{"compound": "GdAgTl6", "space_group": "Fm-3m", "method": "r²SCAN", "density [g/cm³]": 11.54, "energy above competing phases [meV/atom]": 93, "cohesive energy [eV/atom]": 2.48, "states at Fermi level [per eV per atom]": 0.42}
{"compound": "AsCs2O6V", "space_group": "Pmc21, No. 26", "method": "r²SCAN", "shear modulus [GPa]": 13.5, "Young's modulus [GPa]": 34}
{"compound": "Ag6Ni5O8", "space_group": "P2/m", "method": "r²SCAN", "density [g/cm³]": 7.78, "energy above competing phases [meV/atom]": 16, "cohesive energy [eV/atom]": 4.06, "states at Fermi level [per eV per atom]": 0.20}
{"compound": "CsFeO4V", "space_group": "I-4, No. 82", "method": "PBE", "volume [Å³ per atom]": 21.0}
{"compound": "AsCl2H", "space_group": "P212121, No. 19", "method": "r2SCAN+D4", "net moment [μB per atom]": 0.00}
{"compound": "O4RaW", "space_group": "P4/nbm, No. 125", "system": "non-spin-polarized", "method": "r²SCAN", "calculated band gap [eV]": 4.73}
{"compound": "BaO6PdSi2", "space_group": "I4/mmm, No. 139", "method": "r2SCAN+rVV10", "bulk modulus [GPa]": 88}
{"compound": "AsSSe", "space_group": "I212121, No. 24", "method": "r²SCAN", "volume [Å³ per atom]": 30.5}
{"compound": "BRh8", "space_group": "Fm-3m, No. 225", "method": "r²SCAN", "volume [Å³ per atom]": 13.2}
{"compound": "C2Cl5Y4", "space_group": "Immm, No. 71", "method": "r2SCAN+rVV10", "volume [Å³ per atom]": 20.9}
{"compound": "Al3CuTe5", "space_group": "C2221, No. 20", "method": "HSE06", "calculated band gap [eV]": 1.60}
{"compound": "D03 CoFe3", "space_group": "Fm-3m, No. 225", "method": "r²SCAN", "largest atomic moment [μB]": 2.87, "magnetisation [T]": 2.48, "size of the spin polarisation at Fermi level [%]": 21, "lead of parallel spins over the best other order [meV per magnetic atom]": 290, "measured": "CoFe3 (phase not stated): saturation magnetisation = 2.504 T (298 K)"}